Q: What does DD-RSH-CAM give for ordered Ga0.625Al0.375N (space group No. 156)?
A: The calculated E_g is 4.4 eV.

Q: What does AM05 give for In4SSe (space group C2/m) (+1% biaxial strain in the (001) plane)?
A: The calculated E_g is 0.0 eV.

Task: estimate the HSE06 result for Cd2MgSeTe2 (space group No. 8) (at 2 GPa).
Answer: calculated E_g 2.1 eV

Q: What does HSE06 give for beta-B2O3 (space group Cmc21)?
A: The calculated E_g is 10.6 eV.
In the lab, B2O3 (phase not stated) shows a band gap of 9.0 eV.

Task: estimate the r2SCAN result for SnTi2 (space group No. 139) (+3.6% shear strain between [001] and [100]).
Answer: calculated E_g 0.0 eV

Q: What does PBEsol+DMFT give for SnMnAg2S4 (space group No. 121)?
A: The calculated E_g is 0.9 eV.
Experimentally, SnMnAg2S4 (monoclinic) has a band gap of 2.0 eV.

Task: estimate the GW (G0W0@r2SCAN) result for Ag2InGaBr4I4 (space group P1).
Answer: calculated E_g 4.1 eV

Q: What does GW (G0W0@PBE) give for CaZnAsF (space group P4/nmm)?
A: The calculated E_g is 1.9 eV.

Task: estimate the HSE06 result for TiAl3-type Pd3Ta (+2.4% uniaxial strain along [100]).
Answer: calculated E_g 0.0 eV

Q: What does HSE06 give for InPd2F8 (space group No. 12) (+1% uniaxial strain along [010], other dimensions held)?
A: The calculated E_g is 0.0 eV.

Task: estimate the WC result for Cu3Li (space group No. 166).
Answer: calculated E_g 0.0 eV

Q: What does GW (G0W0@r2SCAN) give for Zr2HfGeO8 (space group No. 35)?
A: The calculated E_g is 4.2 eV.